## GaN, interstitial Ti atom (Ti_i), charge +2, spin 1, about C3v symmetry, nucleus: Ga with 4 N at 1.90 to 2.03 Å and 1 Ti at 2.65 Å, 2.65 Å from the atom with the most spin, mean of 3 alike
r²SCAN on HSE06 geometries results
remark: the isotropic part lacks core polarization; in a test radical the isotropic part was over 25% off the all-electron value
A_iso(⁶⁹Ga): -20.5 MHz
axial hyperfine coupling constant b of ⁶⁹Ga (with A∥ = a + 2b): -1.04 MHz